First-principles data

According to r2SCAN meta-GGA, Si substituting for In in Fe7InN2 [Fm-3m] (1 in 4) has an energy of substitution of -0.34 eV.

At the r2SCAN meta-GGA level, a Hf-on-Ta substitution (HfTa) in TaW5Mo3 [P-1] (substitution level 1/4) shows an energy of substitution of 0.37 eV.